formula	system	functional	remark	result
P63mc AlN containing 3.0×10²¹ cm⁻³ of Se_N substitutional defects (6.25% of N sites)	periodic array of neutral dopants, at the undoped r2SCAN lattice, no spin-orbit coupling	TASK on r2SCAN geometries	not checked against measurements; the structure may be peculiar to so small a cell	computed lowest maj.-spin in-gap IB mean energy, E − E_VBM 0.13 eV; computed low-energy edge of the first majority-channel impurity band in the forbidden gap, referenced to the valence band edge -0.28 eV; computed upper edge of the lowest impurity band for majority spin in the forbidden gap relative to the valence-band top 0.50 eV; degree of filling of the lowest majority-spin impurity band in the forbidden gap 100 %; Se site-projected fraction of the lowest majority-channel impurity band in the gap 35 %; Se neighbor projection of the lowest majority-spin in-gap impurity band 10 %
InAlP2 (P-4m2) doped with carbon to 6.8×10²⁰ cm⁻³ (6.25% of the indium sites)	ordered alloy, periodic array of neutral dopants, at the undoped r2SCAN lattice, site symmetry m, no spin-orbit coupling	LAK on r2SCAN geometries	not checked against measurements; another form is close in energy, and other methods may prefer it	computed lowest maj.-spin in-gap IB mean energy, E − E_VBM 0.44 eV; computed low-energy edge of the first majority-channel impurity band in the forbidden gap, referenced to the valence band edge 0.35 eV; computed upper edge of the lowest impurity band for majority spin in the forbidden gap relative to the valence-band top 0.48 eV; degree of filling of the lowest majority-spin impurity band in the forbidden gap 100 %; C site-projected fraction of the lowest majority-channel impurity band in the gap 31 %; C neighbor projection of the lowest majority-spin in-gap impurity band 32 %
Zn2SnO4 (P4122) doped with 3.1×10^21 cm^-3 Ta on Zn sites (12.5% substitution)	periodic array of neutral dopants, site beside 6 O, at the undoped r2SCAN lattice, site symmetry 1, no spin-orbit coupling	r2SCAN meta-GGA	not checked against measurements; its carriers are neither clearly free nor bound	computed lowest maj.-spin in-gap IB mean energy, E − E_VBM 0.19 eV; computed low-energy edge of the first majority-channel impurity band in the forbidden gap, referenced to the valence band edge 0.07 eV; computed upper edge of the lowest impurity band for majority spin in the forbidden gap relative to the valence-band top 0.31 eV; degree of filling of the lowest majority-spin impurity band in the forbidden gap 100 %; Ta site-projected fraction of the lowest majority-channel impurity band in the gap 1 %; Ta neighbor projection of the lowest majority-spin in-gap impurity band 9 %
2H-MoSe2 (space group P63/mmc) with Mn replacing 4.17% of the Mo atoms (6.7×10²⁰ cm⁻³)	bulk layered crystal, periodic array of neutral dopants, at the undoped r2SCAN+rVV10 lattice, site symmetry mm2, no spin-orbit coupling	TASK on r2SCAN+rVV10 geometries	not checked against measurements; another form is close in energy, and other methods may prefer it; the valence band edge is ill-defined	computed lowest maj.-spin in-gap IB mean energy, E − E_VBM 0.21 eV; computed low-energy edge of the first majority-channel impurity band in the forbidden gap, referenced to the valence band edge 0.14 eV; computed upper edge of the lowest impurity band for majority spin in the forbidden gap relative to the valence-band top 0.24 eV; degree of filling of the lowest majority-spin impurity band in the forbidden gap 100 %; Mn site-projected fraction of the lowest majority-channel impurity band in the gap 8 %; Mn neighbor projection of the lowest majority-spin in-gap impurity band 13 %
V-doped β-Ga2O3 (C2/m, 1.67% of Ga sites substituted, 6.3×10²⁰ cm⁻³)	periodic array of neutral dopants, site beside 6 O, at the undoped r2SCAN lattice, no spin-orbit coupling	LAK on r2SCAN geometries	not checked against measurements	computed lowest maj.-spin in-gap IB mean energy, E − E_VBM 1.95 eV; computed low-energy edge of the first majority-channel impurity band in the forbidden gap, referenced to the valence band edge 1.95 eV; computed upper edge of the lowest impurity band for majority spin in the forbidden gap relative to the valence-band top 1.95 eV; degree of filling of the lowest majority-spin impurity band in the forbidden gap 100 %; V site-projected fraction of the lowest majority-channel impurity band in the gap 87 %; V neighbor projection of the lowest majority-spin in-gap impurity band 7 %
Mo_Zn-doped MgZnO2 (Pmc21) at 12.5% site fraction, 2.6×10²¹ Mo/cm³	ordered alloy, periodic array of neutral dopants, at the undoped r2SCAN lattice, site symmetry m, no spin-orbit coupling	r2SCAN meta-GGA	not checked against measurements; the host is distorted throughout the cell; another form is close in energy, and other methods may prefer it; the valence band edge is ill-defined	computed lowest maj.-spin in-gap IB mean energy, E − E_VBM 1.65 eV; computed low-energy edge of the first majority-channel impurity band in the forbidden gap, referenced to the valence band edge 1.17 eV; computed upper edge of the lowest impurity band for majority spin in the forbidden gap relative to the valence-band top 1.83 eV; degree of filling of the lowest majority-spin impurity band in the forbidden gap 100 %; Mo site-projected fraction of the lowest majority-channel impurity band in the gap 18 %; Mo neighbor projection of the lowest majority-spin in-gap impurity band 5 %